amorphous SiO<sub>2</sub> with 4.1 OH per 100 Å² of surface, bis(cyclopentadienyl)ruthenium adsorbed on a full inhibitor layer of trimethoxy(propyl)silane (bound by Si(nPr)(OMe)3 + H* → SiC5H13O2* + CH4O; 2.8 per nm²), less one molecule per cell,, 1.45 nm² cell
functional: transition-state theory on optB88-vdW//r2SCAN+rVV10
remark: not checked against measurements; one patch of a glass that a learned potential made; the slab has a lower form; with estimated vibrations
Arrhenius activation energy of molecular desorption (250 °C): 0.85 eV
log10 of the rate constant of molecular desorption in s⁻¹ (150 °C): 6.1
log10 of the rate constant of molecular desorption in s⁻¹ (250 °C): 8.1
log10 of the rate constant of molecular desorption in s⁻¹ (350 °C): 9.4